With HSE06, we obtain for an O vacancy with added H near the interface of amorphous HfO2 on amorphous Al2O3 (5.5 Å into the amorphous HfO2 from interface 1) (remark: one site in one model; the passivant doesn't stay bonded at the defect; includes a wider rearrangement of the stack; an unsure charge correction; this method missed its lab check) a transition level above valence band of amorphous HfO2 (+3/+1) of 3.28 eV.